methyl-terminated OSG (SiCOH) with Me/Si = 1.0 (Si22C22O33H66 cell), reaction Si-O + CH3OH → Si-OCH3 + H-O of one molecule with one Si-O bond, at one 1.64 Å bond picked for a low transition state, with the attacked Si bonded to 3 O and 1 C, and the leaving O to 2 Si at an angle of 127° to the bond
functional: r2SCAN+rVV10
remark: the glass is a bond-switching model
computed band gap at Γ of the host cell before the molecule is added: 5.89 eV
computed Γ-point band gap of the supercell in the pre-reaction complex: 5.43 eV
computed gamma-point energy gap of the simulation cell at the TS geometry: 5.44 eV
computed E_g(Γ) of the product cell: 5.84 eV